DFT results

PON₉ (P2₁/c), (110) slab
functional: r2SCAN+rVV10
surface energy: 0.15 J/m2

antifluorite Li₂S (Fm-3m)
functional: HSE06
theoretical least direct gap: 5.40 eV

Dy₄NiAl (F-43m), (311) slab, spin polarization neglected
functional: r2SCAN
surface energy: 1.24 J/m2

hexagonal MnScO₃
functional: r2SCAN
density: 4.50 g/cm³
energy above competing phases: -28 meV/atom
cohesive energy: 6.15 eV/atom
experimental value: density = 4.48 g/cm³ (hexagonal, LuMnO3 type, X-ray)

Ba₃VO₅ (I4/mcm)
functional: r2SCAN+U
bulk modulus: 77 GPa

Ca₅Sb₃O (I4/mcm)
functional: r2SCAN
magnetic moment: 0.00 μB/atom

PdPt₃ (I4/mmm), (112) slab
functional: r2SCAN
surface energy: 1.66 J/m2

Ag₂BeSiTe₄ (I-4)
functional: r2SCAN+rVV10
formation energy: -0.17 eV/atom